A sheet of WMoS2Se2 in Pm (2 layers) was studied in PBE+D3(BJ), where its electron affinity χ equals 3.94 eV.

A two-dimensional structure of CdI2-type hafnium disulfide (5 monolayers) was studied in PBE0@PBE, where its electron affinity χ equals 4.56 eV.

barium tellurite(001) surface in P2_1/m (thickness t = 20.3 Å) was studied in HSE06@PBE, where its electron affinity χ equals 2.12 eV.

CdZn3O4(11-20) surface in P3m1 (thickness t = 6.6 Å) was studied in HSE06@PBE, where its electron affinity χ equals 4.68 eV.

A two-dimensional structure of BiSbI6 in R3 (3 monolayers) was studied in revPBE+D3, where its electron affinity χ equals 3.56 eV.

Within HSE06 hybrid DFT, a sheet of Sn2MgCdO4 (remark: doubtful) is found to have an electron affinity χ of 3.45 eV.

A two-dimensional structure of MoW3P4Br4 was studied in GGA-PBE (remark: doubtful), where its electron affinity χ equals 2.95 eV.

Within GGA-PBE, Bi4PO4Cl(010) surface in C2/m (thickness t = 7.8 Å) is found to have an electron affinity χ of 3.44 eV.

Ga3PAsSb(11-20) surface in P3m1 (thickness t = 6.1 Å) was studied in BLYP, where its electron affinity χ equals 4.25 eV.

Within WC, the (100) surface of InGa4As5 in Imm2 (4.1 Å film) is found to have an electron affinity χ of 3.57 eV.

A sheet of Sc2SeTe2 was studied in GGA-PBE (remark: doubtful), where its electron affinity χ equals 4.80 eV.

zinc-blende aluminum phosphide(110) surface in F-43m (thickness t = 9.7 Å) was studied in HSE06 hybrid DFT, where its electron affinity χ equals 4.56 eV.

Within GGA-PBEsol, Ga4AlAs4Sb(010) surface in Cm (thickness t = 8.1 Å) is found to have an electron affinity χ of 4.08 eV.

hexagonal diamond silicon(11-20) surface (7.7 Å layer with hydrogen surface passivation) was studied in r2SCAN meta-GGA, where its electron affinity χ equals 3.12 eV.

Within HSE06@PBE, the (10-10) surface of Li2HfF6 in P-31m (8.6 Å film) is found to have an electron affinity χ of 0.91 eV.

Within r2SCAN+D3(BJ), KYS2(11-20) surface in R-3m (thickness t = 10.1 Å) is found to have an electron affinity χ of 2.26 eV.

gamma-stannous fluoride(001) surface in P4_12_12 (thickness t = 10.3 Å) was studied in GGA-PBEsol, where its electron affinity χ equals 2.63 eV.

The (100) surface of MgHg4Te5 in I-4m2 (4.6 Å film) was studied in r2SCAN+rVV10, where its electron affinity χ equals 3.73 eV.

Within PBEsol+D3(BJ), a two-dimensional structure of 4H-tin disulfide in P6_3mc (1 layer thick) is found to have an electron affinity χ of 5.16 eV. Measurements on SnS2 (P-3m1) find an electron affinity of 4.24 eV.

Within GGA-PBE, a two-dimensional structure of MnPtS4 is found to have an electron affinity χ of 5.49 eV.

Within r2SCAN meta-GGA, a two-dimensional structure of α-platinum dioxide in P-3m1 (4 monolayers) is found to have an electron affinity χ of 5.56 eV.

A two-dimensional structure of MoSTe in P6_3mc (1 layer thick) was studied in r2SCAN+rVV10 (remark: doubtful), where its electron affinity χ equals 3.32 eV.

Within DFT-LDA, GeSiO4(001) surface in P2_1/c (thickness t = 9.3 Å) is found to have an electron affinity χ of 4.90 eV.

A two-dimensional structure of Sc2Ge2S5 in P-3m1 (2 monolayers) was studied in rev-vdW-DF2, where its electron affinity χ equals 5.19 eV.